Calculated properties

Calculations on the aqueous reaction H3PO4 + Cd(OH)(SH)(H2O)2 → P(O)(OH)2(OCd(OH)(H2O)2) + H2S (undissociated molecules at 1 mol/L in pure water, no explicit solvent) with ωB97M-V/SMD//B3LYP-D4 (remark: checked against only a few measurements) yield a Gibbs energy of reaction at 25 °C of -9.9 kJ/mol and an electronic energy of reaction of -33.8 kJ/mol.
Calculations on Ga on Si's site near the interface of Si3N4 on the polar faces of GaN (1.7 Å into the amorphous Si3N4 from interface 1, the Ga face, (0001), of GaN against Si3N4, at a site bonded to 4 N) with TASK (remark: one site in one model; shallow levels aren't counted) yield a stable charge with the Fermi level at the VBM of GaN of 0.00 e and a stable charge with the Fermi level at the CBM of GaN of -1 e.
Calculations on one C atom captured by the Ti monovacancy in titanium diboride (TiB2) (#191) (C with 3 B in its coordination shell, host B pushed out of the lattice sites) with r2SCAN (remark: not checked against measurements) yield a binding energy of interstitial C to the vacancy (positive if they attract, without zero-point energy) of 3.51 eV and a binding energy of interstitial C to the vacancy (positive if they attract, with zero-point energy) of 3.55 eV.
With r2SCAN, we obtain for Hf on Al's site next to O on N's site in wurtzite AlN (P63mc) (charge -2) (remark: such values missed their lab check, which had only other elements) an initial-state Al 2p binding-energy shift from the perfect crystal (one atom 4.7 Å from the defect's centre) of -1.20 eV.
Calculations on the (B_Si + Al_Si) complex in zircon-type hafnium silicate (charge -1, spin 1/2, about Cs symmetry, nucleus: O with 1 B at 1.45 Å and 2 Hf at 2.13 to 2.25 Å, 2.5 Å from the atom with the most spin, mean of 2 alike) with r2SCAN on HSE06 geometries yield a quadrupole coupling eQVzz/h of ¹⁷O of -3.52 MHz and a net spin on the atom (in its Voronoi cell) of 0.071 electrons.
With HSE06, we obtain for an O atom (bonded to 1 Si at 1.63 Å and 1 Hf at 1.97 Å with an angle of 142°; 0.8 Å from the defect's centre; 0.8 Å into the amorphous SiO2 from the SiO2/Hf0.5Zr0.5O2 interface nearest the channel's lower face) at an O vacancy (charge 0; 0.8 Å into the amorphous SiO2 from the SiO2/Hf0.5Zr0.5O2 interface nearest the channel's lower face) in a stack of Hf0.5Zr0.5O2/SiO2/(001) Si heterostructure (remark: one small model of the interface; atoms move off their sites) an intrinsic-atomic-orbital (IAO) charge of O (ground state) of -0.85 e.
Calculations on the reaction OH* + phenol → OPh* + H2O (surface group's replacement) on anatase TiO2(001) surface hydroxylated with 4.7 singly coordinated (terminal) OH per nm² (1.28 nm² surface cell) with r2SCAN+rVV10 (remark: not checked against measurements) yield an activation barrier (from the adsorbed state) of 0.49 eV, a transition-state energy (relative to the separated reactants) of -0.42 eV, a reverse barrier (from the adsorbed products) of 0.22 eV and an overall barrier (largest rise from any state to a later one, desorption included) of 0.66 eV.
Calculations on the first transition state in the aqueous cleavage of the In-O bond of InF2(H2O)-OIn(OH)2(H2O) (a cluster model of In2O3) by HF2⁻ (3 further explicit waters, etchant at 1 mol/L, a path on which the metal first binds the new group; at this point: In-F forms) with ωB97M-V/SMD//B3LYP-D4 yield a In-O Wiberg bond order (bond to the leaving group) of 0.38 and a In-F Wiberg bond order (forming bond) of 0.16.
With HSE06 ΔSCF on r2SCAN geometries, we obtain for the (K_Sn + F_O) complex in romarchite (tin monoxide) (charge 0, atom: O with 3 Sn at 2.13 to 2.15 Å and 1 K at 2.59 Å, 2.6 Å from the defect) (remark: such values missed their lab check) a core-level O 1s binding-energy shift (relative to the perfect crystal) of -0.38 eV.
With HISS, we obtain for the (Pt_Si + C_Si) complex in c-silicon (μ_tot(q = 0) = 0 μB, μ_tot(q = -1) = 1 μB) (remark: such values missed their lab check) a vertical emission energy if radiative (electron capture at charge 0) of 0.18 eV, a vertical photoionization energy (electron release from charge -1) of 0.43 eV, a vertical emission energy if radiative (hole capture at charge -1) of 0.99 eV and a vertical photoionization energy (hole release from charge 0) of 1.24 eV.
With HSE06-D3(BJ)//r2SCAN+rVV10, we obtain for the etch step (*O)3SiF + HF(g) + HF(g) → (*O)2SiF2 + *OH + HF(g) (HF breaking the Si-O back bond, with a second HF as the proton's relay) on α-cristobalite SiO2(101) with 4.9 NH2 per nm² (1.63 nm² cell) (remark: not checked against measurements; the surface is metastable, as it has a lower form) a co-adsorption energy of both molecules before reaction (negative if bound) of -1.25 eV, a reaction energy (from the separated reactants to the separated products) of 0.31 eV, a reaction energy (from the separated reactants to the separated products, at the best site found) of -0.37 eV and a reaction energy (from the separated reactants to the adsorbed products, before desorption) of -0.25 eV.
With r2SCAN, we obtain for a Zn atom (bonded to 4 O; 3.53 Å from the defect) at an O vacancy with one H 2.7 Å away (charge -1; as H on metal; the missing O was bonded to 2 In and 2 Zn; the metals nearest to the vacant site are In at 1.7 Å, Zn at 1.9 Å, In at 2.0 Å, Zn at 2.7 Å and Ga at 3.6 Å) in amorphous phase of In-Ga-Zn-O with 5:1:6 cation stoichiometry (remark: not checked against measurements; a learned potential made the glass; it may ionize in a larger cell; metals trap two of the electrons, and in HSE06 such forms are almost never as stable as charge +1; without the cell's charged background, about 0.2 eV higher per unit of positive charge; with the core hole its sign may differ) an initial-state Zn 1s binding-energy shift (relative to its element's mean in the defect-free film) of 0.91 eV and an initial-state Zn 1s binding-energy shift (relative to the same atom without the defect) of 0.01 eV.